According to DFT (r2SCAN), orthorhombic ScMgPt2 [Cmmm, #65] has a Vzz(Sc) of 1.59 ×10²¹ V/m², an asymmetry parameter of the electric field gradient at Sc of 0.34, a magnitude of the Sc quadrupole coupling constant of 8.44 MHz, a maximum scandium nuclear quadrupole resonance (NQR) frequency of 1.79 MHz, a Vzz(Mg) of -0.36 ×10²¹ V/m² and an asymmetry parameter of the electric field gradient at Mg of 0.39.
According to r²SCAN+U, tetragonal Rb4CoO4 [P4_2/nmc, #137] has a Vzz(Rb) of 4.62 ×10²¹ V/m², an asymmetry parameter of the electric field gradient at Rb of 0.56, a magnitude of the Rb quadrupole coupling constant of 14.9 MHz, a maximum rubidium nuclear quadrupole resonance (NQR) frequency of 7.83 MHz, a Vzz(Co) of 0.10 ×10²¹ V/m² and an asymmetry parameter of the electric field gradient at Co of 0.00.
According to DFT (r2SCAN), ZrTa3C4 [Pm-3m] has a Vzz(Zr) of 0.00 ×10²¹ V/m², a Vzz(Ta) of 5.73 ×10²¹ V/m², an asymmetry parameter of the electric field gradient at Ta of 0.00, a magnitude of the Ta quadrupole coupling constant of 439 MHz and a maximum tantalum nuclear quadrupole resonance (NQR) frequency of 94.1 MHz.
At the r²SCAN+rVV10 level, rhombohedral Ba2AgZn [R3m, #160] shows a Vzz(Ag) of 9.94 ×10²¹ V/m², an asymmetry parameter of the electric field gradient at Ag of 0.00, a Vzz(Zn) of 5.11 ×10²¹ V/m², an asymmetry parameter of the electric field gradient at Zn of 0.00, a magnitude of the Zn quadrupole coupling constant of 15.1 MHz and a maximum zinc nuclear quadrupole resonance (NQR) frequency of 4.52 MHz.
At the DFT (r2SCAN) level, hexagonal Ca10V3O12(PO4)3F2 [P-6, #174] shows a Vzz(V) of -2.35 ×10²¹ V/m², an asymmetry parameter of the electric field gradient at V of 0.59, a magnitude of the V quadrupole coupling constant of 2.96 MHz, a maximum vanadium nuclear quadrupole resonance (NQR) frequency of 0.611 MHz, a Vzz(P) of -0.77 ×10²¹ V/m² and an asymmetry parameter of the electric field gradient at P of 0.47.
According to DFT (r2SCAN), monoclinic NiPt6Si2 [C2/m, #12] has a Vzz(Ni) of -3.97 ×10²¹ V/m², an asymmetry parameter of the electric field gradient at Ni of 0.31, a magnitude of the Ni quadrupole coupling constant of 15.5 MHz, a maximum nickel nuclear quadrupole resonance (NQR) frequency of 7.89 MHz, a Vzz(Si) of 1.22 ×10²¹ V/m² and an asymmetry parameter of the electric field gradient at Si of 0.89.
According to DFT (r2SCAN), tetragonal Tm2Au2In [P4/mbm, #127] has a Vzz(In) of 7.05 ×10²¹ V/m², an asymmetry parameter of the electric field gradient at In of 0.00, a magnitude of the In quadrupole coupling constant of 132 MHz and a maximum indium nuclear quadrupole resonance (NQR) frequency of 21.9 MHz.
At the r²SCAN+rVV10 level, Rb3Ce2ZrS6 [C2/m] shows a Vzz(Zr) of -4.75 ×10²¹ V/m², an asymmetry parameter of the electric field gradient at Zr of 0.01, a magnitude of the Zr quadrupole coupling constant of 20.2 MHz and a maximum zirconium nuclear quadrupole resonance (NQR) frequency of 6.07 MHz.